Computed values

PBEsol run on Al6PAs5 in C222, no. 21, Sn_As center (site 1 of 3), 1 out of 10 finished: calculated highest occupied to lowest unoccupied eigenvalue gap = 0.000 eV
HSE06 run on ZrSe3 in P2_1/m, no. 11, Mo_Zr center, 1 out of 12 finished: calculated highest occupied to lowest unoccupied eigenvalue gap = 0.000 eV, largest local spin magnetic moment μ_spin = 0.996 μ_B
r2SCAN run on ordered GeS0.125Se0.75Te0.125 in P1, no. 1, neutral v_Se center (site 1 of 6), cell size N_atoms = 32 (remark: doubtful: it relaxed to a cell whose proportions differ from the given one's by over 8%) finished: calculated highest occupied to lowest unoccupied eigenvalue gap = 0.150 eV
r2SCAN run on Ga5InAs4Sb2 in P3m1, no. 156, neutral v_Ga center (site 2 of 5), cell size N_atoms = 36 finished: calculated highest occupied to lowest unoccupied eigenvalue gap = 0.000 eV
HISS+SOC run on ordered SrAuP0.5As0.5 in P-6m2, no. 187 finished: calculated highest occupied to lowest unoccupied eigenvalue gap = 0.182 eV
r2SCAN run on zinc-blende HgSe in F-43m, Be substituting for Hg, 1 in 16 finished: calculated highest occupied to lowest unoccupied eigenvalue gap = 0.000 eV
LC-ωPBE run on stannite SnZnCu2Se4 finished: calculated highest occupied to lowest unoccupied eigenvalue gap = 5.453 eV
HSE06 run on ordered Ta0.25Nb0.75N in Amm2, no. 38, neutral v_N center (next to 4 Nb and 2 Ta), cell size N_atoms = 24 finished: calculated highest occupied to lowest unoccupied eigenvalue gap = 0.000 eV